Simulation summary

Crystal, Symmetry, experiment, Theory, Remark, Formation enthalpy [eV per atom]
ScRuNiIn, F-43m, -, PET-OMat-S (machine-learned potential), -, -0.4
BaSnS2, Pm, -, PBEsol, -, -1.3
CsSnH2Br, Cm, -, PBEsol, -, -0.5
MgY2Te4, R-3m, -, BEEF-vdW, -, -1.2
Ca6Si2SO, C2/m, -, r²SCAN, -, -1.4
NbPd, Pmma, -, RPA@r2SCAN, -, -0.3
LaNi3Cu2, Cmmm, "LaNi3Cu2 (P6/mmm): formation enthalpy -128.3 kJ/mol, or -0.2216 eV/atom (298 K)", LDA, doubtful: it includes the strain energy of another functional's geometry, -0.2
Sr4MgO5, I4/mmm, -, PBEsol+D3(BJ), -, -3.0
Ag2Ge2Si2As5P, P1, -, HSE06, -, 0.0
YbIn2Sb2, P-3m1, -, HSE06, -, -0.3
VPd2Au, P4/mmm, -, TM, -, -0.2
TiAgCu4, F-43m, -, r2SCAN-L, -, 0.0
LaNiZnGe2, I-4m2, -, HSE06, doubtful: it includes the strain energy of another functional's geometry, -0.7
TiRuCu4, F-43m, -, PET-MAD-S 1.6 (machine-learned potential), -, -0.1
WTiN, P2/m, -, r²SCAN, -, -0.8
MgZnO2, P-6m2, -, RPA@r2SCAN, -, -2.3
Nb2SnSSe5, P3m1, -, GAM, doubtful: it includes the strain energy of another functional's geometry, -0.2
BaGeF6, R-3m, -, vdW-DF2, -, -3.3
TaAuAl, P4/nmm, -, HSE06, doubtful: it includes the strain energy of another functional's geometry, -0.3
Nb4S3Se5, P3m1, -, SCAN+rVV10, -, -1.0
HfMoSi2C4, P3m1, -, WC, doubtful: it includes the strain energy of another functional's geometry, 0.1
ScNb2B4, Immm, -, HSE06, -, -0.9
SrCa2TeO6, R-3, -, MACE-MPA-0+D3(BJ) (machine-learned potential), -, -2.6
BeMg3Te4, Cm, -, r²SCAN, -, -0.9